Computed values

Calculations on Si: silicon with 1 N and 2 O added, and 2 Si removed, in charge state −1, structure e6bea4 with r2SCAN yield a net change in energy since the start of -0.48 eV.